r²SCAN gives a tin-for-aluminum substitution (Sn_Al) in W₅MoAl₂ intermetallic (P4̄m2, #115) (on 1 of 8 sublattice sites) a lattice parameter a of 4.995 angstrom, a unit-cell edge length c of 4.967 angstrom, a mean dopant–neighbour distance over the 12 closest atoms of 2.838 angstrom and a volumetric strain based on volume per atom of 1.109 %.